Calculated properties

rev-vdW-DF2 on r2SCAN+rVV10 geometries gives the reaction Si-O + NH3 → Si-NH2 + H-O of one molecule with one Si-O bond in organosilicate glass (SiCOH) with one methyl group to three Si (modelled as Si30C10O55H30) (at one 1.6 Å bond picked as typical, with the attacked Si bonded to 4 O, and the leaving O to 2 Si at an angle of 153° to the bond) (remark: the same calculation in r2SCAN+rVV10 missed its lab check on reaction energies; the glass is a bond-switching model) a reaction energy (from the free gas and the empty glass, negative if favourable) of 1.16 eV.
optB88-vdW//rev-vdW-DF2 gives the reaction CCC(CH2)CO* → CH2CCC* + CO* on Ru(10-15) (remark: not checked against measurements) a reaction energy (each species adsorbed separately) of -0.40 eV.
optB88-vdW//rev-vdW-DF2 predicts that C2H5* -> CH3CH* + H* on IrSi(011) with Si termination, in the b < a < c setting (remark: not checked against measurements) has a reaction energy (each species adsorbed separately) of 0.68 eV.
HSE06-D3(BJ)//r2SCAN+rVV10 gives the reaction [C5H7O2]* + Ru(tmm)(CO)3 → [C5H7O2]Ru(tmm)(CO)2* + CO (Ru(tmm)(CO)3 = tricarbonyl(trimethylenemethane)ruthenium) at a full inhibitor layer of acetylacetone (enol) (bound by Hacac + OH* → C5H7O2* + H2O; 2.8 per nm²) on OH-covered Cu2O(100) (5.6 bridging OH per nm²), a model for native Cu oxide (1.43 nm² supercell) (remark: not checked against measurements) a reaction energy (from the separated reactants to the adsorbed products) of 0.96 eV.
RPBE//rev-vdW-DF2 predicts that the isomerization of adsorbed cyclo[SiSiSi] to adsorbed open-chain SiSiSi on the (111) surface of rhodium (remark: not checked against measurements; an adsorbate's atoms are at most weakly bonded to each other) has a reaction energy (each species adsorbed separately) of 0.13 eV.
rev-vdW-DF2//r2SCAN+rVV10 predicts that the reaction Hf(OtBu)4 → Hf(OtBu)3* + OtBu* (Hf(OtBu)4 = tetrakis(tert-butoxo)hafnium) on amorphous Ta2O5 with 4.7 OH/nm² (1.27 nm² supercell) (remark: not checked against measurements; one patch of a glass that a learned potential made; the slab has a lower form) has a reaction energy (from the separated reactants to the adsorbed products) of -1.70 eV.
r2SCAN+rVV10//rev-vdW-DF2 gives the bond scission of adsorbed AlH3Br that gives AlH2Br* and H* on molybdenum (110) (remark: this method puts whole depositions too far uphill; a bond is so stretched that an adsorbate may be little more than its pieces) a reaction energy (each species adsorbed separately) of -0.14 eV.
optB88-vdW//rev-vdW-DF2 predicts that the MoSi2(10-11) surface reaction C2H2* → CHC* + H* (hexagonal crystal structure, Si-terminated slab) (remark: not checked against measurements) has a reaction energy (each species adsorbed separately) of 0.10 eV.
optB88-vdW//r2SCAN+rVV10 gives the reaction HfCp(NMe2)3 → C11H22HfN3* + H* (by C-H scission; HfCp(NMe2)3 = (cyclopentadienyl)tris(dimethylamido)hafnium) at a full inhibitor layer of isopropanol (bound by iPrOH → C3H7O* + ½ H2; 4.0 per nm²) on clean (110) surface of tungsten (1.48 nm² supercell) (remark: not checked against measurements) a reaction energy (from the separated reactants to the adsorbed products) of 0.76 eV.
RPBE//rev-vdW-DF2 gives surface decomposition of SiH2I2* to SiH2I* + I* on the Si termination of Mo3Si(110) (remark: not checked against measurements) a reaction energy (each species adsorbed separately) of -0.06 eV.
r2SCAN+rVV10//rev-vdW-DF2 predicts that the reaction Ir(MeCp)(cod)* + O* → Ir(cod)* + cyclo[C(CH3)(O)CHCHCHCH]* on Ir(211) (cod: 1,5-cyclooctadiene) (remark: this method puts whole depositions too far uphill) has a reaction energy (each species adsorbed separately) of -0.75 eV.
rev-vdW-DF2 predicts that the reaction TaI4* → TaI3* + I* on Al-terminated Al3Ta(110) (remark: this method puts whole depositions too far uphill) has a reaction energy (each species adsorbed separately) of -0.43 eV.
HSE06-D3(BJ)//r2SCAN+rVV10 gives the reaction Si (adatom) + Ge (top layer) → Si (top layer) + Ge (adatom) (an adatom's exchange into the top layer) on clean Si(001)-(2×1) surface with Ge as the topmost atomic layer (2.36 nm² surface cell) (remark: not checked against measurements) a reaction energy of -0.03 eV and a reaction energy (to the product, at the best site found) of -0.28 eV.
r2SCAN+rVV10 predicts that the reaction [Cl]* + Ru(EtCp)2 → EtCp* + [Cl]Ru(EtCp) (Ru(EtCp)2 = bis(ethylcyclopentadienyl)ruthenium) at a full inhibitor layer of trichloro(propyl)silane (bound by Si(nPr)Cl3 → SiC3H7Cl2* + Cl*; 1.7 per nm²), less one molecule per cell, on bare TiN(100) slab (1.78 nm² supercell) (remark: not checked against measurements) has a reaction energy (from the separated reactants to the separated products) of 2.98 eV.
HSE06-D3(BJ)//r2SCAN+rVV10 predicts that the reaction [C4H9O]* + Ru(tmm)(CO)3 → [C4H9O]Ru(tmm)(CO)2* + CO (Ru(tmm)(CO)3 = tricarbonyl(trimethylenemethane)ruthenium) at a full inhibitor layer of butanal (bound by butanal + H* → C4H9O*; 3.0 per nm²) on hydroxylated ZrO2(-111) in the monoclinic phase, with 4.5 bridging OH/nm² (1.33 nm² supercell) (remark: not checked against measurements; the separated products may be too high) has a reaction energy (from the separated reactants to the separated products) of 1.42 eV.
rev-vdW-DF2 predicts that the reaction Ni(tmeda)Cl* + AlH(CH3)2Cl* → Ni(tmeda)(CH3)Cl* + AlH(CH3)Cl* on Al/Ni-terminated NiAl(110) (tmeda: tetramethylethylenediamine) (remark: this method puts whole depositions too far uphill; a bond is so stretched that an adsorbate may be little more than its pieces) has a reaction energy (each species adsorbed separately) of 0.15 eV.